Calculated properties

unpassivated clean GaN(101̄0) surface, reaction SiH2Cl2(g) → SiH2Cl* + Cl* (dissociative adsorption; SiH2Cl goes to the N atom and Cl to the Ga atom) at two bonded surface atoms (bare Ga and bare N), cell cross-section 1.32 nm² parallel to the surface by rev-vdW-DF2//r²SCAN+rVV10 (remark: not checked against measurements) → reaction energy (from the separated reactants to the product) -2.66 eV
gaseous YF2, name: yttrium difluoride by B2GP-PLYP-D3(BJ)//ωB97X-D3(BJ) (remark: not checked against measurements) → vertical ionization energy 6.60 eV, vertical electron affinity 1.14 eV, adiabatic electron affinity 1.17 eV, anion vertical detachment energy 1.22 eV
fluorite CoSi₂ Σ11 (113)[11̄0] STGB containing Ru substituted for Co, solute coverage 1.07 atoms/nm² by DFT-PBEsol (remark: not checked against measurements) → segregation energy from the same sort of site in bulk CoSi2 (negative if bound) (most stable site) -1.36 eV
a-Ga-Zn-O (cation ratio Ga:Zn = 1:1), Ga atom (bonded to 4 O at 1.82 to 1.88 Å), quenched, defect-free, sample ID 2 by LAK on r²SCAN geometries (remark: such values missed their lab check; a learned potential made the glass) → quadrupole coupling C_Q of ⁷¹Ga 14.1 MHz
Cp adsorbed on N/Ti-terminated TiN(100) by optB88-vdW//rev-vdW-DF2 (remark: the same calculation in rev-vdW-DF2 missed its lab check) → formation energy (against CH4(g) and H2(g)) 4.64 eV
orthorhombic Pca2_1 ZrO₂ doped with Ge on 6.25% of the cation sites, with uncompensated vacancies on 3.12% of the O sites, zero pressure, one Zr₃₀Ge₂O₆₂ SQS by r²SCAN+rVV10 → effective coordination number of Ge 2.7, mean bond length of Ge 1.944 Å, effective coordination number of Zr 6.5, mean bond length of Zr 2.138 Å, effective coordination number of O 3.3, mean bond length of O 2.130 Å
amorphous InGaZnO₄ (a-InGaZnO₄), Zn atom (bonded to 4 O; 3.31 Å from the defect) at an O vacancy holding one H (charge -1; as H on metal; the missing O was bonded to 1 In, 1 Ga and 1 Zn; nearest metals Ga at 1.4 Å, In at 1.7 Å, Zn at 2.2 Å, Zn at 3.3 Å and In at 3.5 Å) by LAK on r²SCAN geometries (remark: such values missed their lab check; a learned potential made the glass; metals trap two of the electrons, and in HSE06 such forms are almost never as stable as charge +1) → quadrupole coupling C_Q of ⁶⁷Zn 17.4 MHz
gas-phase dissociation Rh(acac)(chd)⁻ → Rh(chd)⁻ + acac, acac: acetylacetonato, chd: 1,3-cyclohexadiene by ωB97M-V//ωB97X-D3(BJ) (remark: not checked against measurements) → dissociation energy at 0 K 4.29 eV
the reaction cyclo[SiSiSi]* → SiSiSi* on Mo(321) by rev-vdW-DF2 (remark: this method missed its lab check; an adsorbate's atoms are at most weakly bonded to each other; the saddle has no imaginary mode on a rigid slab) → activation barrier from the adsorbed reactant 0.08 eV
net deposition reaction TiCl₄ (g) + 4 SiH₂I₂ (g) -> TiSi₂ (s) + 2 SiCl₂ (g) + 8 HI (g) by ωB97M(2) with measured sublimation enthalpies and rev-vdW-DF2's formation energy of the solid (remark: the same calculation in ωB97M-V missed its lab check) → reaction enthalpy at 298 K 7.20 eV
Al in place of one Ta atom 4.6 Å below the Ta(110) surface by RPBE on rescaled rev-vdW-DF2 geometries (remark: the same calculation in rev-vdW-DF2 missed its lab check on pure metals) → substitution energy (Al taken from solid Al, Ta returned to solid Ta) -0.34 eV
Al-terminated θ-CuAl2(110) / 7 atomic planes of N-terminated rock-salt TiN(111) / Al-terminated θ-CuAl2(110) junction, lowest layer named first, shared in-plane supercell holding 7:19:7 surface cells, peak strain 1.8%, angle between close-packed rows across the lower interface 10°, across the upper 10° by DFT-r2SCAN (remark: an idealized interface; a layer is distorted or partly rebuilt; a lower structure may exist) → interlayer spacing (between the lower CuAl2 and the TiN) 1.04 Å, shortest Al-N distance (between the lower CuAl2 and the TiN) 1.87 Å, shortest Al-Ti distance (between the lower CuAl2 and the TiN) 2.77 Å, shortest Cu-N distance (between the lower CuAl2 and the TiN) 2.01 Å, shortest Cu-Ti distance (between the lower CuAl2 and the TiN) 2.85 Å
non-crystalline HfSiO₄, one triplet O2 molecule, bottleneck site of one cell, centred 1.88 Å from the nearest atom of the original gas-free glass, encircled by 3 Hf, 4 Si and 7 O ring atoms, nearest contact oxygen to oxygen at 2.37 Å by PBE0-D3(BJ) on r²SCAN+rVV10 geometries (remark: not checked against measurements; a learned potential made the glass; bonds of the glass change; the search can miss sites where the gas takes an electron or reacts; the energy may include a settling of the glass) → barrier to permeation (highest point of the easiest path through the glass, relative to the free gas) 1.62 eV, barrier to diffusion (highest point of the easiest path through the glass, relative to the lowest site) 1.63 eV
isolated slab with 8 metal-atom layers built from bulk antipolar Pbca ZrO₂ in the (011) orientation, indices for (a, b, c) = (10.1, 5.3, 5.1) Å, 6 H₂O(ads) per 74 Å² on each side by LDA on r²SCAN+rVV10 geometries (remark: the same calculation in r2SCAN+rVV10 missed its lab check) → surface energy (mean of both faces, relative to the crystal and free H2O at 0 K) -0.49 J/m², energy change from the bare film (per H2O taken up, negative if favorable) -1.824 eV
reaction Ni(cyclo[CCHCHCHCH])(CH2CHCH2)* → Ni(CH2CHCH2)* + cyclo[CCHCHCHCH]* on Ni/Si-terminated NiSi(111) by rev-vdW-DF2 (remark: this method puts whole depositions too far uphill) → reaction energy (each species adsorbed separately) -0.64 eV
gas-phase reaction AlH2(OEt) → AlH2(OH) + C2H4 by transition-state theory on CCSD(T)//PBE0-D3(BJ) (remark: not checked against measurements) → log10 of the high-pressure rate constant in s⁻¹ (200 °C) -16.9, log10 of the high-pressure rate constant in s⁻¹ (300 °C) -11.6, log10 of the high-pressure rate constant in s⁻¹ (400 °C) -7.8
CdCl2-type CoCl2 (space group R-3m) by r²SCAN+rVV10//rev-vdW-DF2 (remark: not checked against measurements; open d shells are described poorly without a U) → harmonic free energy of formation at 200 °C (from solid Co and Cl2 gas at 1 bar) -0.853 eV/atom, harmonic free energy of formation at 300 °C (from solid Co and Cl2 gas at 1 bar) -0.804 eV/atom, harmonic free energy of formation at 400 °C (from solid Co and Cl2 gas at 1 bar) -0.756 eV/atom
amorphous SiO2 with 4.1 OH per nm², reaction Mo(CO)6 → Mo(CO)5* + CO at a full inhibitor layer of methanesulfonic acid (bound by MeSO3H + OH* → CH3SO3* + H2O; 3.4 per nm²), less one molecule per cell,, 1.45 nm² cell, gas at 10 Pa by transition-state theory on optB88-vdW//r²SCAN+rVV10 (remark: not checked against measurements; one patch of a glass that a learned potential made; the slab has a lower form; with estimated vibrations) → Arrhenius activation energy of the reaction from the adsorbed state (250 °C) 1.41 eV, log10 of the rate constant of the reaction from the adsorbed state in s⁻¹ (250 °C) -0.6, log10 of the reverse rate constant in s⁻¹ (250 °C) 11.9, Arrhenius activation energy of desorption of the gaseous product (250 °C) 0.24 eV, log10 of the rate constant of desorption of the gaseous product in s⁻¹ (250 °C) 11.2, log10 of the reaction probability per collision (250 °C) -8.1
the reaction Al(CH3CH(CH2)CH3)2(acac)* → Al(CH3CH(CH2)CH3)(acac)* + CH3CH(CH2)CH3* on Al/Ir-terminated IrAl(110), acac: acetylacetonate by rev-vdW-DF2 (remark: this method missed its lab check; DFT didn't follow the whole path) → activation barrier from the adsorbed reactant 0.39 eV, energy of the transition state relative to the gas-phase reactant -1.56 eV
Ru(PF₂)(PF₃)* → Ru(PF₃)* + PF₂* on Ru(0001) by rev-vdW-DF2 (remark: this method missed its lab check) → activation barrier from the adsorbed reactant 0.78 eV
bare Cu(111), C atom (bonded to O and Co, and to Cu of the surface; one of 2 alike) of intact adsorbed CoCp(CO)2, coverage 1.14 per nm² by r²SCAN ΔSCF on r²SCAN+rVV10 geometries (remark: not checked against measurements) → core-level C 1s binding-energy shift (relative to C bonded to O and Co in gaseous CoCp(CO)2, after adding the adsorbate-free surface's work function) -2.05 eV, initial-state part of the C 1s shift (relative to C bonded to O and Co in gaseous CoCp(CO)2, after adding the adsorbate-free surface's work function) 1.12 eV, final-state (screening) part of the C 1s shift (relative to C bonded to O and Co in gaseous CoCp(CO)2, after adding the adsorbate-free surface's work function) -3.17 eV
gas-phase reaction CHF3 → CF2 + HF by optB88-vdW//PBE0-D3(BJ) (remark: the same calculation in ωB97M-V missed its lab check on main-group barriers) → activation enthalpy at 298 K (one step) 257.8 kJ/mol
S-decorated O vacancy near the interface of amorphous Al₂O₃ on amorphous InGaZnO₄, 5.1 Å from interface 1 on the amorphous Al₂O₃ side by TASK (remark: one site in one model; a metastable level in HSE06; the same calculation in HSE06 missed its lab check) → transition level above valence band of amorphous InGaZnO4 (+2/+1) 1.22 eV, transition level above valence band of amorphous InGaZnO4 (+1/0) 0.30 eV
Ir(EtCp)(chd) adsorbed on Ir(111) precovered with 7.4 O per nm², 1.61 nm² cell, chd: 1,3-cyclohexadiene by r²SCAN+rVV10//rev-vdW-DF2 (remark: the same calculation in rev-vdW-DF2 missed its lab check on clean surfaces; includes a transfer of charge that depends on the cell, and is probably overstated; an adsorbed state may be short-lived) → adsorption energy (negative if bound) -1.40 eV